First-principles data

Ti5MoBi2 (space group I4/mmm), Hf substituting for Ti (14-fold site), 1 in 20
functional: SCAN+rVV10
density of states within about 0.4 eV of the Fermi energy: 0.870 states/eV per atom

Mo<sub>2</sub>CaO<sub>4</sub> (space group Cmcm, no. 63), neutral molybdenum vacancy (VMo), simulation box of 42 atoms
functional: PBEsol
density of states within about 0.4 eV of the Fermi energy: 0.369 states/eV per atom

Sr2PdSn3 (space group Fmmm), Li substituting for Pd, 1 in 4
functional: HSE06
density of states within about 0.4 eV of the Fermi energy: 0.347 states/eV per atom

Al<sub>7</sub>Cu<sub>2</sub>Sc<sub>3</sub> (space group C2/m, no. 12), substitutional germanium impurity at the aluminum site (GeAl) (6-fold site), 1 in every 21 substituted
functional: PBEsol
density of states within about 0.4 eV of the Fermi energy: 0.400 states/eV per atom

Ni<sub>4</sub>YAs<sub>2</sub> (space group P4<sub>2</sub>/mnm, no. 136), neutral nickel-on-arsenic antisite (NiAs), simulation box of 28 atoms
functional: HSE06
density of states within about 0.4 eV of the Fermi energy: 0.498 states/eV per atom

MoW<sub>4</sub>TaN<sub>6</sub> (space group P3m1, no. 156), substitutional arsenic impurity at the nitrogen site (AsN) (site 2 of 6), 1 in every 24 substituted
functional: PBEsol
density of states within about 0.4 eV of the Fermi energy: 0.575 states/eV per atom

Bi<sub>2</sub>InTe<sub>4</sub> (space group R-3m, no. 166)
functional: r²SCAN+D3(BJ)
density of states within about 0.4 eV of the Fermi energy: 0.325 states/eV per atom

InPd<sub>2</sub>Hf (space group P4/mmm, no. 123)
functional: optB88-vdW
density of states within about 0.4 eV of the Fermi energy: 0.501 states/eV per atom

Mg2RhAl4Ge2 (space group C2/m)
functional: SCAN
density of states within about 0.4 eV of the Fermi energy: 0.222 states/eV per atom

Ta3Sn (space group Pm-3n), Cd substituting for Sn, 12.5% Cd
functional: PBEsol
density of states within about 0.4 eV of the Fermi energy: 1.044 states/eV per atom

In<sub>5</sub>CoLa (space group P4/mmm, no. 123), substitutional zirconium impurity at the lanthanum site (ZrLa), 1 in every 4 substituted
functional: OFR2
density of states within about 0.4 eV of the Fermi energy: 0.467 states/eV per atom

MoTiV<sub>2</sub>O<sub>8</sub> (space group Immm, no. 71), substitutional nitrogen impurity at the oxygen site (N<sub>O</sub>) (next to 1 Mo, 1 Ti and 1 V), 1 in every 24 substituted
functional: PBEsol
density of states within about 0.4 eV of the Fermi energy: 0.505 states/eV per atom
spin polarisation near the Fermi level: 49.13 %
net spin magnetic moment per cell: 9.788 μB
highest spin moment of any atom: 1.100 μB

BaSi<sub>2</sub> (space group P6/mmm, no. 191), substitutional cesium impurity at the barium site (CsBa), Cs doping level: 12.5%
functional: MS2
density of states within about 0.4 eV of the Fermi energy: 0.436 states/eV per atom

Cu<sub>2</sub>Ag<sub>8</sub>Mn (space group C2/m, no. 12)
functional: HISS
density of states within about 0.4 eV of the Fermi energy: 0.228 states/eV per atom
spin polarisation near the Fermi level: -5.71 %
highest spin moment of any atom: 4.636 μB

Ta<sub>4</sub>SbS<sub>7</sub> (space group C2/m, no. 12), dopants on nearby sites
functional: LDA
density of states within about 0.4 eV of the Fermi energy: 0.589 states/eV per atom

Al<sub>5</sub>CoTa (space group P4/mmm, no. 123)
functional: PBEsol
density of states within about 0.4 eV of the Fermi energy: 0.483 states/eV per atom

Ag2PO4 (space group I4/mmm), neutral O vacancy, 28-atom cell
functional: PBEsol
density of states within about 0.4 eV of the Fermi energy: 0.326 states/eV per atom

MoW<sub>3</sub>Ta<sub>3</sub> (space group R3m, no. 160), neutral tantalum vacancy (VTa) (next to 2 Ta and 6 W), simulation box of 28 atoms
functional: r²SCAN+SOC
density of states within about 0.4 eV of the Fermi energy: 0.664 states/eV per atom

GaIn<sub>3</sub>P<sub>2</sub>Sb<sub>2</sub> (space group Pm, no. 6), substitutional aluminum impurity at the indium site (AlIn) (site 1 of 3), 1 in every 12 substituted
functional: TM
density of states within about 0.4 eV of the Fermi energy: 0.102 states/eV per atom

orthorhombic CaVO3 (space group Pnma)
functional: PBEsol
density of states within about 0.4 eV of the Fermi energy: 0.362 states/eV per atom

Al<sub>3</sub>Pd<sub>4</sub>La<sub>2</sub>Si (space group P-4m2, no. 115)
functional: r2SCAN
density of states within about 0.4 eV of the Fermi energy: 0.576 states/eV per atom

PtSn<sub>2</sub>TiSe<sub>8</sub> (space group P1, no. 1), neutral selenium vacancy (VSe) (site 7 of 8), simulation box of 24 atoms
functional: rVV10
density of states within about 0.4 eV of the Fermi energy: 0.403 states/eV per atom

InCu<sub>6</sub>Y<sub>6</sub>Ge<sub>2</sub> (space group C2/m, no. 12)
functional: MS-B86bl
density of states within about 0.4 eV of the Fermi energy: 0.614 states/eV per atom

La2SSeTe4, neutral vacancy on the selenium sublattice (V_Se) in a sheet, 32-atom simulation cell
functional: HSE06
density of states within about 0.4 eV of the Fermi energy: 0.206 states/eV per atom

Al<sub>3</sub>CuY<sub>3</sub> (space group P-1, no. 2), neutral copper-on-aluminum antisite (CuAl) (next to 3 Cu), simulation box of 28 atoms
functional: BEEF-vdW
density of states within about 0.4 eV of the Fermi energy: 0.886 states/eV per atom

SnCuRhMg (space group F-43m, no. 216)
functional: WC
density of states within about 0.4 eV of the Fermi energy: 0.417 states/eV per atom

Ni<sub>3</sub>PtGeSi<sub>3</sub> (space group R3, no. 146), substitutional antimony impurity at the germanium site (SbGe), 1 in every 4 substituted
functional: rev-vdW-DF2
remark: doubtful: the average over energy may be far from the value at the Fermi level itself, and can even change the other way
density of states within about 0.4 eV of the Fermi energy: 0.332 states/eV per atom

TaNb3Mo4 (space group Pmmm), neutral Mo-on-Nb antisite (site 1 of 2), 32-atom cell
functional: r2SCAN
density of states within about 0.4 eV of the Fermi energy: 0.652 states/eV per atom

SnAg<sub>2</sub>Mg (space group P4/mmm, no. 123)
functional: optB88-vdW
density of states within about 0.4 eV of the Fermi energy: 0.305 states/eV per atom

SnAgPd<sub>2</sub> (space group Fm-3m, no. 225)
functional: MS-PBEl
density of states within about 0.4 eV of the Fermi energy: 0.389 states/eV per atom

Mo<sub>14</sub>VHf (space group Cmmm, no. 65), neutral molybdenum vacancy (Vac<sub>Mo</sub>) (site 6 of 6), simulation box of 32 atoms
functional: mBEEF
density of states within about 0.4 eV of the Fermi energy: 0.623 states/eV per atom

In<sub>2</sub>BaSb (space group P4mm, no. 99), neutral antimony vacancy (VSb), simulation box of 32 atoms
functional: HSE12s
density of states within about 0.4 eV of the Fermi energy: 0.307 states/eV per atom